According to r2SCAN, lead borophosphate (#152) (external pressure of 1.5 GPa) has a calculated electronic band gap of 5.12 eV.

At the HSE06 level, Ni2Cu2Sn3 (Amm2) shows a calculated electronic band gap of 0.00 eV.

According to HSE06+D3(BJ), SrClI (#12) has a calculated electronic band gap of 5.46 eV.

According to PBEsol, Cs4RuO4 (C2/m) has a calculated electronic band gap of 0.24 eV.